Simulation summary

| crystal | space group | case | theory | remark | result |
|---|---|---|---|---|---|
| TlSbF4 | C2 | +1% biaxial strain in the (001) plane | DFT-PBEsol | doubtful: it relaxed to a cell whose proportions differ from the given one's by over 8% | lowest Γ-point phonon frequency excluding acoustic modes (imaginary reported as negative) 42.62 cm⁻¹ |
| CsRb3Ca4As2Sb2 | I4mm | - | vdW-DF2 | - | average electron effective mass 0.21 m_e |
| Si6GeCSn4 | C2 | - | hybrid DFT (HSE06) | - | V/N 22.6 A^3/atom |
| ordered K0.5Li0.5O | P6_3/mmc | - | DFT-PBEsol | - | heat of formation -1.24 eV atom⁻¹ |